Simulation summary

With r2SCAN, we obtain for an O atom (bonded to 1 In and 2 Ga; 3.91 Å from the defect) at interstitial H (charge -1; as H on metal; nearest metals Ga at 1.7 Å, Ga at 1.8 Å, Ga at 2.7 Å, Ga at 2.9 Å and Zn at 3.2 Å) in amorphous In-Ga-Zn-O (In:Ga:Zn = 1:4:1) (remark: not checked against measurements; a learned potential made the glass; usually not the lowest form at this charge; without the cell's charged background, about 0.2 eV higher per unit of positive charge; with the core hole its sign may differ) an initial-state O 1s binding-energy shift (relative to its element's mean in the defect-free film) of 0.24 eV and an initial-state O 1s binding-energy shift (relative to the same atom without the defect) of 0.00 eV. Calculations on the etch step (*Ge)(*Si)(*SiF)GeF + F(g) → (*Si)(*SiF)GeF2 + *Ge• (F• breaking the Ge-Ge back bond) on (100)-(2×1) Si0.5Ge0.5 with one F on each dimer atom (at a site where one Ge atom starts bonded to F at 1.74, Si at 2.40, Si at 2.47, Ge at 2.44 Å, 1.22 nm² cell) with r²SCAN+rVV10 (remark: not checked against measurements; its electronic state is in doubt; one random arrangement of the alloy) yield a reaction energy (from the separated reactants to the product) of -3.05 eV. Calculations on an O atom (bonded to 3 Ga; 2.50 Å from the defect) at interstitial H (charge -1; as H on metal; nearest metals Zn at 1.6 Å, Ga at 2.1 Å, Ga at 2.4 Å, Zn at 3.0 Å and Zn at 3.1 Å) in amorphous Ga-Zn oxide (Ga:Zn = 1:1) with r2SCAN (remark: such values missed their lab check; a learned potential made the glass; usually not the lowest form at this charge) yield a quadrupole coupling C_Q of ¹⁷O of 5.95 MHz and a field-gradient asymmetry η of 0.14. Calculations on W(CH3)4(OH)2 + H2O → W(CH3)3(OH)3 + CH4 (gas-phase protonolysis) with transition-state theory with Eckart tunneling on PW6B95-D3(BJ)//ωB97X-D3(BJ) (remark: the same calculation in ωB97M-V missed its lab check on rates) yield a log10 of the rate constant in cm³ molecule⁻¹ s⁻¹ (100 °C, high-pressure limit) of -22.5, a log10 of the rate constant in cm³ molecule⁻¹ s⁻¹ (200 °C, high-pressure limit) of -20.8, a log10 of the rate constant in cm³ molecule⁻¹ s⁻¹ (300 °C, high-pressure limit) of -19.7 and a log10 of the rate constant in cm³ molecule⁻¹ s⁻¹ (400 °C, high-pressure limit) of -18.8. Calculations on the dissociation of adsorbed Ni(PF3)4 into adsorbed Ni(PF3)3 and PF3 on the Al/Ni-terminated NiAl(110) surface bearing 1.8 CH3CH(CH2)CH3 per nm² (1.64 nm² cell) with r²SCAN+rVV10//rev-vdW-DF2 (remark: the same calculation in rev-vdW-DF2 missed its lab check on clean surfaces' barriers; only an estimate, as no saddle converged) yield an activation barrier from the adsorbed reactant of 1.57 eV, an energy of the transition state relative to the gas-phase reactant of 0.84 eV and an energy of the transition state less that on the clean surface, both relative to the gas of -0.17 eV. With PBEsol, we obtain for the band of the Si-O stretch of OH bonded to Si (mixed with the motion of the slab's own bonds; the lower in wavenumber of 2 such; one mode per cell) at the reacting site before the step O-HfCl3* + H2O → O-HfCl2(OH)* + HCl (earlier: HfCl4 binds at O-H and loses Cl as HCl) on α-cristobalite SiO2(101) surface with 4.9 single silanol groups per nm² (1.6 nm² cell) a mean length of the stretching bonds of 1.643 Å. With DD-PBE0 on HSE06 geometries, we obtain for a vacancy of O next to a vacancy of O in ZrSiO4 in I41/amd (charge +1, spin 1/2, about C2v symmetry, nucleus: Zr with 7 O at 2.05 to 2.25 Å, 3.7 Å from the atom with the most spin, mean of 2 alike) (remark: not checked against measurements) a quadrupole coupling eQVzz/h of ⁹¹Zr of -50.6 MHz. With HSE06 ΔSCF on r²SCAN geometries, we obtain for an O atom (neighbours Zn at 1.89 Å (which has 3 O), Zn at 2.06 Å (4 O), Zn at 2.06 Å (4 O), In at 2.25 Å (5 O); 1.57 Å from the defect) at an O vacancy (charge +2; the missing O was bonded to 1 In and 3 Zn; nearest metals Zn at 2.1 Å, Zn at 2.1 Å, In at 2.5 Å, Zn at 2.8 Å and In at 3.3 Å) in indium zinc oxide (amorphous, 1 In per 3 Zn) (remark: not checked against measurements; a learned potential made the glass; without the cell's charged background, about 0.2 eV higher per unit of positive charge) a core-level O 1s binding-energy shift (relative to its element's mean in the defect-free film) of 1.23 eV. Calculations on an O atom (bonded to 3 In and 1 Zn; 3.50 Å from the defect) at an O vacancy holding two H (charge +2; as one H on metal and a hydroxyl; the missing O was bonded to 1 In and 2 Zn; nearest metals Zn at 1.7 Å, In at 2.1 Å, Zn at 2.5 Å, In at 3.4 Å and In at 3.5 Å) in indium zinc oxide (amorphous, 2 In per 1 Zn) with HSE06 on r²SCAN geometries (remark: such values missed their lab check; a learned potential made the glass) yield a quadrupole coupling C_Q of ¹⁷O of 1.43 MHz. With RPBE//rev-vdW-DF2, we obtain for the surface reaction SiH2N(CH3)2_ads → SiHN(CH3)2_ads + H_ads on CoSi2(110), Co/Si termination (remark: not checked against measurements) a reaction energy (each species adsorbed separately) of -0.33 eV. Calculations on an ordered monolayer of the thiol C11H24OS (R-SH → RS* + ½ H2, R = 11-hydroxyundecyl) on clean Ir(111) single-crystal surface with optB88-vdW on rev-vdW-DF2 geometries (remark: not checked against measurements; a thicker slab probably binds a little more strongly; a small difference, which magnifies errors) yield a reaction energy per added molecule (on going from 3.93 to 4.49 per nm², negative if favourable) of -3.0 eV and a reaction energy per added molecule (on going from 4.49 to 5.24 per nm², negative if favourable) of -1.4 eV. Calculations on an O vacancy with added 2 F near the interface of La-doped HfO2/SiO2 on Si(001) (0.2 Å into the amorphous HfO2 from interface 2, the first interface of SiO2 with HfO2) with HSE06 (remark: one site in one model; includes a wider rearrangement of the stack; a lower structure may be missing; not checked against measurements) yield a binding energy (positive if bound) relative to 2 separate atoms of interstitial F 4.0 Å into the amorphous HfO2 (Fermi level at the VBM of Si) of 1.38 eV, a binding energy (positive if bound) relative to 2 separate atoms of interstitial F 4.0 Å into the amorphous HfO2 (Fermi level at mid-gap of Si) of 1.38 eV and a binding energy (positive if bound) relative to 2 separate atoms of interstitial F 4.0 Å into the amorphous HfO2 (Fermi level at the CBM of Si) of 1.38 eV. Calculations on the reaction HCl* → Cl* + H* on Si-terminated IrSi(011) (axes b < a < c) precovered with 8.9 Cl per nm² (1.57 nm² cell) with RPBE//rev-vdW-DF2 yield an activation barrier from the adsorbed reactant of 0.88 eV, a reverse activation barrier from the separately adsorbed products of 0.85 eV and an energy of the transition state less that on the clean surface, both relative to the gas of 0.71 eV. With r2SCAN, we obtain for an H atom (neighbours Ga at 1.58 Å (which has 4 O); nearest O at 2.64 and 2.66 Å) at an O vacancy holding one H (charge +1; as H on metal; the missing O was bonded to 3 Ga; nearest metals Ga at 1.9 Å, Ga at 2.3 Å, Ga at 2.7 Å, Ga at 2.9 Å and Ga at 2.9 Å) in indium gallium oxide (amorphous, 1 In per 2 Ga) (remark: such values missed their lab check, which had only other elements; a learned potential made the glass) a quadrupole coupling C_Q of ²H of 0.072 MHz and a field-gradient asymmetry η of 0.09. Calculations on lithium diffusion by exchange with a vacancy in tetragonal Nb4N3 in I4/mmm, tetragonal (on Nb's site, paired with a vacancy of Nb) with r2SCAN (remark: this method missed its lab check) yield an activation energy of diffusion at a fixed vacancy concentration of 3.57 eV. Calculations on gaseous InMe3(PH3) (name: trimethyl(phosphine)indium) with binary-encounter-Bethe (BEB) theory on Hartree-Fock orbitals with an ωB97M-V threshold (remark: this method missed its lab check) yield a peak total electron-impact ionization cross section of 18.5 Å². With r2SCAN, we obtain for an O atom (bonded to 1 In, 2 Ga and 1 Zn; 3.92 Å from the defect) at an O vacancy with one H 6.0 Å away (charge -1; as H on metal; the missing O was bonded to 1 In and 2 Ga; the metals nearest to the vacant site are In at 2.0 Å, Zn at 2.3 Å, Ga at 2.5 Å, Ga at 3.0 Å and In at 3.1 Å) in amorphous In-Ga-Zn oxide (In:Ga:Zn = 2:3:1) (remark: such values missed their lab check; a learned potential made the glass; it may ionize in a larger cell; metals trap two of the electrons, and in HSE06 such forms are almost never as stable as charge +1) a quadrupole coupling C_Q of ¹⁷O of -3.08 MHz and a field-gradient asymmetry η of 0.51. Calculations on a surface Zn atom (bonded to 4 O; 1.2 Å below the adsorbate-free surface's top heavy atom; one of 3 alike) beside reacted B2H6 (rearranged) on (0001)-oriented wurtzite-phase ZnO, surface-hydroxylated to 5.6 bridging OH groups/nm² (coverage 0.92 per nm²) with r²SCAN+rVV10 (remark: the slab has an unscreened polarization field; other products may be lower) yield a shortest bond length Zn-O of 1.98 Å and a longest bond length Zn-O of 2.21 Å. With TASK on r²SCAN geometries, we obtain for rutile GeO2:Nb (P42/mnm) with Nb_Ge on 4.17% of Ge sites, 1.5×10²¹ cm⁻³ (periodic array of neutral dopants, at the undoped r2SCAN lattice, no spin-orbit coupling) (remark: not checked against measurements) a calculated mean energy of the majority-spin impurity band in the gap (above the valence band edge) of 2.75 eV, a calculated bottom of the majority-spin impurity band in the gap (above the valence band edge) of 2.74 eV, a calculated top of the majority-spin impurity band in the gap (above the valence band edge) of 2.76 eV, a filling of the majority-spin impurity band in the gap of 100 %, a share on Nb of the majority-spin impurity band in the gap of 80 % and a share on Nb's neighbors of the majority-spin impurity band in the gap of 4 %. With r2SCAN, we obtain for N_O near the Al2O3/Al0.25Ga0.75N(0001) interface (0.7 Å into the amorphous Al2O3 from interface 1, the Ga face, (0001), of Al0.25Ga0.75N against Al2O3, at a site bonded to 2 Al + 1 Ga) (remark: one site in one model; the glass itself may hold the carrier; the same calculation in HSE06 missed its lab check) a transition level above valence band of Al0.25Ga0.75N (+2/+1) of 0.04 eV and a transition level above valence band of Al0.25Ga0.75N (+1/0) of 0.61 eV. With B3LYP-D4/C-PCM with no outer waters, we obtain for [Au(C3H4N2)2(H2O)2]³⁺ dissolved in water (square planar, singlet, ligand bound by 2 ring N, protonated at ring N ×2; ligand, in any protonation state: imidazole) a highest harmonic wavenumber of 3722 cm-1. Calculations on a free-standing Hf0.5Zr0.5O2 slab (parent phase: polar orthorhombic Pca21, orientation: (001), cation layers: 6) (polar axis c, Hf and Zr in alternate planes, 1×2 cell, with 2 × (OH⁻ added on the positive face and H⁺ added on the negative face), doped with 1 La for Hf and 1 F for O per 53 Å² cell, dopants in the middle layers) with PBEsol on r²SCAN+rVV10 geometries (remark: not checked against measurements; includes a lasting rearrangement of the host; includes a rearrangement of a face; sensitive to the arrangement of H; its sign can depend on which middle layer the dopants took) yield a change on doping in the vacuum-level step (polarization's positive face minus polarization's negative face) of 0.33 eV. With HSE06, we obtain for O vacancy with added N near the amorphous SiO2/amorphous InGaZnO4 interface (5.6 Å into the amorphous SiO2 from interface 1) (remark: one site in one model) a net spin moment (charge state 0) of 1 μB, a length of the N atom's shortest bond, to Si (charge state 0) of 1.691 Å, an intrinsic atomic orbital (IAO) charge of the N atom (charge state 0) of -0.79 e and a largest Hirshfeld spin of one atom, on N (charge state 0) of 0.76 μB. Calculations on O-precovered W(110) (θ_O = 0.5 ML, 2×1, threefold hollows) after F adsorption to a coverage of 14.2 nm⁻² (1.13 nm² cell) with r²SCAN+rVV10 (remark: a rebuilt layer, which a real surface needn't reach; from a provisional projection) yield a mean ICOHP of the intact back bonds to O, W before the modification (surface W bonded to 1 F of the added atoms) of -2.68 eV and a mean ICOHP of the intact back bonds to O, W after the modification (surface W bonded to 1 F of the added atoms) of -2.71 eV. With PBEsol on r²SCAN geometries, we obtain for the point defect Cr_Ta in hexagonal TaSi2 in P6222, hexagonal (rich limits set by the pure elements or spontaneous vacancies, ignoring other compounds) (remark: not checked against measurements) a solution energy (Ta-rich, Cr from bulk Cr) of 1.05 eV and a solution energy (Si-rich, Cr from bulk Cr) of -0.70 eV. Calculations on Mg on Hf's site next to W on Hf's site in monoclinic HfO2 in P21/c (charge -1, spin 1/2, about C1 symmetry, nucleus: Mg with 7 O at 2.04 to 2.46 Å, part of the defect, 3.19 Å from the atom with the most spin) with r²SCAN on HSE06 geometries yield a quadrupole coupling eQVzz/h of ²⁵Mg of 5.76 MHz and a net spin on the atom (in its Voronoi cell) of 0.002 electrons. Calculations on solid W(C5H4CMe3)2H2 (molecular crystal, space group P-1, 2 formula units per primitive cell, hypothetical packing copied from the Mo analogue) with PBE0-D4//rev-vdW-DF2 (remark: the same calculation in rev-vdW-DF2 missed its lab check on differences between like compounds; melting and decomposition are ignored; this method overstates metal-organics' vapor pressures, on average over tenfold) yield a log10 of the vapor pressure in Pa (25 °C) of -0.6, a log10 of the vapor pressure in Pa (75 °C) of 2.0, a log10 of the vapor pressure in Pa (125 °C) of 3.8, a log10 of the vapor pressure in Pa (175 °C) of 5.3 and a sublimation temperature at a vapor pressure of 1 Torr of 352 K. With r²SCAN with semicore states, we obtain for an O atom (bonded to 3 Ga and 1 Zn at 1.94 to 2.07 Å) in gallium zinc oxide (amorphous, 5 Ga per 1 Zn) (defect-free, quenched sample 6) (remark: such values missed their lab check; a learned potential made the glass) a quadrupole coupling C_Q of ¹⁷O of -3.22 MHz. With rev-vdW-DF2, we obtain for the decomposition of CH3CH2OH* to CH3CH2O* + H* over Rh(111) in the presence of coadsorbed cyclopentadienyl (Cp) at 1.9 nm⁻² (1.57 nm² cell) (remark: this method missed its lab check on clean surfaces' barriers) an activation barrier from the adsorbed reactant of 0.63 eV and a reverse activation barrier from the separately adsorbed products of 0.81 eV. With PBE0-D3(BJ)//ωB97X-D3(BJ), we obtain for RuO(OH)2F2 + H2O → RuO(OH)3F + HF (gas-phase protonolysis) (remark: the same calculation in ωB97M-V missed its lab check on activation energies) an activation enthalpy at 298 K (from separated reactants, singlet path) of 16.9 kJ/mol. With LAK on r²SCAN geometries, we obtain for a Zn atom (bonded to 4 O; 3.65 Å from the defect) at an O vacancy holding one H (charge +1; as H on metal; the missing O was bonded to 1 In and 2 Zn; nearest metals Zn at 1.8 Å, In at 2.1 Å, Zn at 2.4 Å, Zn at 3.4 Å and Zn at 3.5 Å) in indium zinc oxide (amorphous, 1 In per 1 Zn) (remark: such values missed their lab check; a learned potential made the glass; the structure isn't a minimum in HSE06) a quadrupole coupling C_Q of ⁶⁷Zn of -26.0 MHz. With ωB97M-V with measured sublimation enthalpies, we obtain for the reaction Ru(dmpd)2(g) + 11 O2(g) → Ru(s) + 8 CO2(g) + 6 CO(g) + 11 H2(g) (dmpd: 2,4-dimethylpentadienyl) (remark: this method missed its lab check) a reaction enthalpy at 298 K of -40.02 eV.